{"compound": "amorphous InGaZnO4 with a low mass density of 5.24 g cm⁻³", "system": "Zn atom (neighbours O at 1.89, 1.93, 2.16 and 2.24 Å; nearest metal Ga at 2.70 Å; 2.95 Å from the defect) at an O vacancy (charge +2; the missing O was bonded to 1 In, 1 Ga and 1 Zn; nearest metals In at 2.5 Å, Zn at 2.7 Å, Ga at 2.8 Å, Zn at 3.0 Å and In at 3.1 Å)", "method": "DFT (r2SCAN)", "remark": "such values missed their lab check; a learned potential made the glass", "⁶⁷Zn C_Q [MHz]": -34.7, "quadrupolar asymmetry parameter ηQ": 0.77}